Crystal & Space group & System & Functional & Remark & Result \\
\hline
CN2Zn & R-3m & (10-10) surface plane, 9.3 Å film & LDA & - & CBM depth below vacuum 4.43 eV \\
Br2K2ORb2 & I4/mmm & neutral V_{O}, 35-atom cell, from the pure elements & PBEsol & - & formation enthalpy 4.32 eV \\
NbRhCo4 & F-43m & neutral Nb-on-Co antisite, 24-atom cell, from the pure elements & r²SCAN & - & formation enthalpy 0.94 eV \\
InN3Sc2 & Pmmn & (010) surface plane, 4.5 Å film & WC & - & VBM depth below vacuum 3.74 eV \\
BiSe4Te & P2/m & - & rVV10 & - & cell volume per atom 28.8 Å^3/atom \\
In3GaP2As2 & P-4m2 & neutral As vacancy (site 3 of 3), 32-atom cell & r²SCAN & - & calculated largest gap near EF 0.321 eV; calculated energy of the lowest unoccupied state relative to the highest occupied state 0.000 eV \\
BaMg2Sb2 & C2/c & Te substituting for Sb, 1 in 16 & BLYP & doubtful: it includes the strain energy of another functional's geometry & substitution energy E_sub 0.14 eV \\
As3Ba2Pd3 & Immm & neutral V_{Pd} (site 2 of 4), 32-atom cell & GAM & - & mean density of states in a window of roughly ±0.4 eV centred on EF 0.332 states/eV per atom \\
CdZnO2 & P2 & - & revTPSS & - & calculated energy of the lowest unoccupied state relative to the highest occupied state 0.051 eV \\
Pb5SSe5Sn & P1 & neutral S_{Se} (site 3 of 5), 36-atom cell & rSCAN & - & calculated largest gap near EF 0.527 eV; calculated energy of the lowest unoccupied state relative to the highest occupied state 0.527 eV \\
As4Fe4Se3Te & P1 & - & r²SCAN & - & cell volume per atom 16.4 Å^3/atom \\
Cd2PoS & I-42d & (110) surface plane, 6.7 Å film & r²SCAN & - & VBM depth below vacuum 5.43 eV \\
Pd5Sn & C2/m & (110) surface plane, 10.8 Å film & HSE06 & - & work function 4.78 eV \\
IrAg2Zn5 & C2/m & Fe substituting for Ir, 1 in 4 & r²SCAN+rVV10 & doubtful & M_tot per cell 2.481 μB \\
BiFS & Pnma & two-dimensional structure, 2 layers & r²SCAN+D3(BJ) & - & CBM depth below vacuum 3.90 eV \\
Mg4RbSb3 & R-3m & neutral V_{Sb} (4-fold site), 32-atom cell, from the pure elements & PBEsol & - & formation enthalpy 2.48 eV \\
Cs2Cu2SSe & Amm2 & neutral Cu_{S}, 36-atom cell & MS-B86bl & - & calculated energy of the lowest unoccupied state relative to the highest occupied state 0.742 eV \\
La4Rh3 & I-43d & neutral Rh-on-La antisite, 28-atom cell & HSE06 & - & mean density of states in a window of roughly ±0.4 eV centred on EF 0.480 states/eV per atom \\
Co3MoW2 & Pmm2 & - & PET-OMat-S (machine-learned potential) & - & lowest zone-centre optic mode frequency (negative when imaginary) 60.25 cm⁻¹ \\
Fe8Ga & I4/mmm & (110) surface plane, 17.9 Å film & r²SCAN & - & mean NN distance 2.467 Å; film thickness t from the outermost nuclear positions 16.29 Å; shortest interatomic distance d_min 2.437 Å \\
AuTiZn2 & F-43m & (110) surface plane, 11.0 Å film & r²SCAN+SOC & - & work function 4.52 eV \\
O3SiZn & Pnma & (100) surface plane, 9.8 Å film & HSE06 & - & surface energy γ 1.02 J m-2 \\
CaAuInGa & C2/m & (100) surface, 10.4 Å film & HISS & doubtful: it includes the strain energy of another functional's geometry & surface energy γ 0.78 J m-2 \\
HInO3S & P-1 & - & PBEsol & - & electron effective mass m* 0.74 m0 \\